First-principles data

r2SCAN meta-GGA predicts that the Rh vacancy on Si-terminated MnP-type RhSi(001) (ideal cut, lowest-energy termination) (remark: not checked against measurements; a lower path may exist; may depend on the cell's size; this ideal face wouldn't be stable in equilibrium) has a hTST prefactor for jumps across [010] of 5.5 THz and a TS imaginary frequency, magnitude, across [010] of 3.8 THz. r2SCAN meta-GGA predicts that V_Pd-V_Si divacancy in hexagonal Pd2Si (P-62m) (remark: not checked against measurements; the vibrations may not be converged with the k-points; a lower path may exist; may depend on the cell's size; the crystal distorts easily, so it may depend on the cell; may be far off, as the crystal is nearly unstable; an unusually small prefactor, for which the harmonic approximation is untested) has a ν* (Vineyard), ∥ c of 0.054 THz. r2SCAN meta-GGA predicts that the surface vacancy V_Al on L1_2-structured Al3Sc(211) with a mixed Al–Sc top layer (unreconstructed, termination with the lowest surface energy) (remark: not checked against measurements; a lower path may exist; uses lower magnetic states in which it wasn't relaxed) has a hTST prefactor for jumps across [01-1] of 210 THz and a TS imaginary frequency, magnitude, across [01-1] of 2.0 THz. r2SCAN meta-GGA gives the Ni adatom on Ni/Si-terminated fluorite NiSi2(331) (unreconstructed, termination with the lowest surface energy) (remark: not checked against measurements; a lower path may exist; this ideal face wouldn't be stable in equilibrium) a Vineyard prefactor for hopping along [-110] of 9.3 THz and a magnitude of the imaginary mode frequency at the saddle point for the hop along [-110] of 2.8 THz. r2SCAN meta-GGA predicts that the Al vacancy on Al-terminated D513 Ni2Al3(10-10) (unreconstructed, termination with the lowest surface energy) (remark: not checked against measurements) has a Vineyard prefactor for hopping along [010] of 38 THz and a magnitude of the imaginary mode frequency at the saddle point for the hop along [010] of 1.6 THz. r2SCAN meta-GGA gives the Ca adatom on the terminating Al layer of the I4/mmm Al4Ca(112) slab (unreconstructed, termination with the lowest surface energy) (remark: not checked against measurements) a Vineyard prefactor for hopping along [-110] of 3.6 THz and a magnitude of the imaginary mode frequency at the saddle point for the hop along [-110] of 1.4 THz.